Computed values

At the DFT-LDA level, the Cs₂F₆NaSc (110) surface (Fm-3m, No. 225) (9.1 Å slab) shows an electron affinity of 2.04 eV.

According to SevenNet-l3i5+D3(BJ) (machine-learned potential), chlorine at the sulfur position in Mo₂SSe₃ (P-6m2, No. 187) (1/6 substitution) has a substitution energy of 0.29 eV.

According to r²SCAN, the Ga (0001) surface (R-3m, No. 166) (6.1 Å slab) has a density of states within about 0.2 eV of the Fermi level of 0.413 states/eV per atom.

According to GGA-PBEsol, cobalt at the aluminum position (6-fold site) in Al₄GeO₈ (C2/m, No. 12) (1/8 substitution) (remark: doubtful) has a substitution energy of 5.50 eV.